DFT (r2SCAN) run on Ca2PdPt3Sn4 (space group P-4m2) finished: resistivity–mean free path product along the worst axis = 42.2 ×10⁻¹⁶ Ω m²